DFT results

Calculations on the (11-20) facet of rhombohedral Nb1 Ta6 (R-3, #148) (d_slab = 12.3 Å) with r2SCAN meta-GGA yield a surface energy of 2.87 J m-2.
With PET-OMat-S (machine-learned potential), we obtain for the (100) facet of orthorhombic Cu1 La2 Pd2 (Immm, #71) (d_slab = 9.1 Å) a surface energy of 0.89 J m-2.
With PET-OMat-S (machine-learned potential), we obtain for the (110) facet of sphalerite ZnTe (d_slab = 12.8 Å) a surface energy of 0.23 J m-2. Experimentally, it has a surface energy of 0.56 J/m² ((110) face, fracture energy, fracture experiments).
With HSE06 hybrid DFT, we obtain for the (010) facet of monoclinic C4 Ru1 Sr3 (C2/m, #12) (d_slab = 7.5 Å) (remark: doubtful: it includes the strain energy of another functional's geometry) a surface energy of 1.01 J m-2.
Calculations on the (100) surface of Hf4VN4 (I4/m) (10.3 Å film) with GGA-PBEsol yield a surface energy of 2.21 J m-2.
With PET-OMAD-S (machine-learned potential), we obtain for the (100) surface of Ta2PtPd4 (C2/m) (8.9 Å film) a surface energy of 2.25 J m-2.
With r2SCAN+SOC, we obtain for the (010) facet of monoclinic Hf5 N2 Zr2 (C2/m, #12) (d_slab = 6.6 Å) (remark: doubtful: it includes the strain energy of another functional's geometry) a surface energy of 1.75 J m-2.
Calculations on the (010) facet of orthorhombic Au1 In1 La3 Mg2 Pt2 (Amm2, #38) (d_slab = 19.7 Å) with HSE06 hybrid DFT (remark: doubtful: it includes the strain energy of another functional's geometry) yield a surface energy of 1.13 J m-2.
With HSE06 hybrid DFT, we obtain for the (001) surface of Ag8In (I4/mmm) (8.3 Å film) (remark: doubtful: it includes the strain energy of another functional's geometry) a surface energy of 0.86 J m-2.
Calculations on the (110) surface of Ti3Ru2Au (P4/mmm) (8.6 Å film) with PET-OMat-S (machine-learned potential) yield a surface energy of 1.86 J m-2.
Calculations on the (110) facet of wurtzite-stannite Ag2ZnGeS4 (d_slab = 10.2 Å) with PET-OMAD-S (machine-learned potential) yield a surface energy of 0.22 J m-2.
Calculations on the (110) surface of MnP-type ZrTe (Pnma) (5.0 Å film) with r2SCAN meta-GGA yield a surface energy of 0.97 J m-2.
Calculations on the (100) facet of tetragonal As2 La1 Ni1 (P4/nmm, #129) (d_slab = 9.9 Å) with GGA-PBEsol yield a surface energy of 1.07 J m-2.
Calculations on the (001) facet of orthorhombic Mo1 Si1 Ti1 (Pnma, #62) (d_slab = 12.0 Å) with HISS (remark: doubtful: it includes the strain energy of another functional's geometry) yield a surface energy of 2.84 J m-2.
With DFT-LDA, we obtain for the (11-20) facet of trigonal Br6 Cd1 In1 Tl1 (P312, #149) (d_slab = 14.0 Å) (remark: doubtful: it includes the strain energy of another functional's geometry) a surface energy of 0.23 J m-2.
Calculations on the (100) facet of tetragonal Ba2 La1 Rh1 (P4/nmm, #129) (d_slab = 6.1 Å) with GGA-PBEsol yield a surface energy of 0.63 J m-2.
Calculations on the (001) facet of Ga-III (d_slab = 11.2 Å) with HSE12s (remark: doubtful: it includes the strain energy of another functional's geometry) yield a surface energy of 0.47 J m-2. In the lab, Ga (Cmce) shows a mean surface energy of 0.77 J/m² (293 K).
With GGA-PBEsol, we obtain for the (001) facet of tetragonal Ca1 In2 Ir4 Sn4 (I-42m, #121) (d_slab = 14.5 Å) a surface energy of 1.60 J m-2.
Calculations on the (100) facet of tetragonal Ca1 Si2 Zn2 (I4/mmm, #139) (d_slab = 4.2 Å) with vdW-DF3-opt2 (remark: doubtful: it includes the strain energy of another functional's geometry) yield a surface energy of 1.05 J m-2.
With vdW-DF-cx, we obtain for the (100) facet of monoclinic Au1 In2 Pd8 (C2/m, #12) (d_slab = 13.4 Å) (remark: doubtful: it includes the strain energy of another functional's geometry) a surface energy of 1.77 J m-2.
Calculations on the (100) facet of monoclinic Au6 In2 Pd1 (C2/m, #12) (d_slab = 8.9 Å) with r2SCAN+SOC (remark: doubtful: it includes the strain energy of another functional's geometry) yield a surface energy of 0.92 J m-2.
With GGA-PBEsol, we obtain for the (100) facet of tetragonal B2 Ca1 Co2 N1 (I4/mmm, #139) (d_slab = 3.4 Å) a surface energy of 2.28 J m-2.
With HSE06 hybrid DFT, we obtain for the (001) facet of monoclinic Li4 O5 Se1 (C2/c, #15) (d_slab = 7.8 Å) a surface energy of 0.61 J m-2.
Calculations on the (101) facet of Z-phase NbCrN (d_slab = 11.1 Å) with MACE-MPA-0 (machine-learned potential) yield a surface energy of 2.66 J m-2.
Calculations on the (100) facet of tetragonal As1 La1 Ru2 Si1 (I4mm, #107) (d_slab = 8.4 Å) with PET-OMAD-S (machine-learned potential) yield a surface energy of 1.76 J m-2.
With PET-OMat-S (machine-learned potential), we obtain for the (100) facet of orthorhombic Ca1 Se6 Sn4 (Cmm2, #35) (d_slab = 8.7 Å) a surface energy of 0.19 J m-2.
With r2SCAN meta-GGA, we obtain for the (100) facet of tetragonal Ag2 Ge1 Mg1 O4 (I-4, #82) (d_slab = 7.5 Å) a surface energy of 1.06 J m-2.
Calculations on the (101) facet of tetragonal In3 Zn2 (P4/mbm, #127) (d_slab = 12.6 Å) with PET-OMat-S (machine-learned potential) yield a surface energy of 0.32 J m-2.
With PET-OMat-S (machine-learned potential), we obtain for the (100) surface of LuAg4 (I4/m) (9.9 Å film) a surface energy of 1.10 J m-2.
With r2SCAN meta-GGA, we obtain for the (11-20) facet of rhombohedral Ca3 La2 (R-3m, #166) (d_slab = 5.6 Å) a surface energy of 0.68 J m-2.
With BEEF-vdW, we obtain for the (001) facet of orthorhombic As1 Ru6 Ti5 (Immm, #71) (d_slab = 6.4 Å) (remark: doubtful: it includes the strain energy of another functional's geometry) a surface energy of 2.70 J m-2.
With DFT-LDA, we obtain for the (11-20) facet of rhombohedral As1 C1 Ti2 (R-3m, #166) (d_slab = 7.9 Å) (remark: doubtful: it includes the strain energy of another functional's geometry) a surface energy of 2.27 J m-2.